Crystal; Space group; Theory; Remark; Enthalpy of formation [eV atom⁻¹]; experiment
NbW2Si6; C222; r2SCAN meta-GGA; -; -0.3; -
ReLiCl6; C2/m; HSE06 hybrid DFT; doubtful: it includes the strain energy of another functional's geometry; -0.9; -
Ga2Cu2ScY; P-3m1; SevenNet-0 (machine-learned potential); -; -0.5; -
Al6RhTi; P4/mmm; rMS-RPBEl; -; -0.4; -
bismuth diselenide; P-1; SCAN+rVV10; -; -0.2; -
NiPb2N2; Fmmm; r2SCAN meta-GGA; -; 0.6; -
AlW2HfN4; P3m1; PET-OMat-S (machine-learned potential); -; -0.6; -
Ti2Ru3AgAl2; I-4m2; AM05; -; -0.6; -
CuTa; Cmcm; optB88-vdW; -; 0.1; -
strontium indate; Cmcm; r²SCAN+D3(BJ)-ATM; doubtful: it includes the strain energy of another functional's geometry; -2.2; -
ordered NaSi0.5Ge0.5H3; Pm; MACE-MPA-0+D3(BJ) (machine-learned potential); -; -0.1; -
TaNb3Pt; Cmmm; r2SCAN meta-GGA; -; -0.2; -
ScCuBaSe3; P21/m; DFT (PBEsol); -; -1.5; -
AgNb2C; R-3m; SevenNet-0 (machine-learned potential); -; -0.3; -
ordered Cd0.2Hg0.8S0.4Se0.6; Imm2; AM05; doubtful: it includes the strain energy of another functional's geometry; -0.3; -
ZrAlSe; P4/nmm; PET-OMat-S (machine-learned potential); -; -0.9; -
Zn2CdS3; R3m; MACE-MPA-0 (machine-learned potential); -; -0.7; -
zinc blende gallium antimonide; -; PET-OMAD-S (machine-learned potential); -; -0.1; formation enthalpy -41.8 kJ/mol (298 K)
ordered Ba0.5Ca0.5AgP; P-3m1; DFT-LDA; doubtful: it includes the strain energy of another functional's geometry; -0.8; -
ordered TiS0.5Se1.5; P-3m1; SOGGA11; doubtful: it includes the strain energy of another functional's geometry; -1.1; -
Cs2HfSe3; Cmcm; HSE06 hybrid DFT; -; -1.5; -
beta-lead(II) oxide; Pbcm; DFT-LDA; -; -1.4; formation enthalpy -217 kJ/mol (yellow, 298 K)
CaAuZn2Sn; I4mm; r²SCAN+SOC; -; -0.5; -
ordered In0.5Ga0.5S; R3m; DFT-LDA; -; -0.7; -
InBi3S6; R3m; vdW-DF-cx; doubtful: it includes the strain energy of another functional's geometry; -0.5; -
LaRuCoAs2; I-4m2; DFT-LDA; -; -0.8; -
NaLaSe2; R-3m; PBEsol+D3(BJ); -; -1.7; -
strontium orthostannate; Cmce; DFT (PBEsol); -; -2.5; -
ordered Mg0.6Cd0.4O; I4/mmm; HSE06 hybrid DFT; doubtful: it includes the strain energy of another functional's geometry; -2.0; -
ZnCu2I4; P-42m; HSE06 hybrid DFT; -; -0.6; -
GaCsS2; R-3m; DFT (PBEsol); -; -0.8; -
ordered Mg0.5Hg0.5BeTe2; P3m1; DFT (PBEsol); -; -0.3; -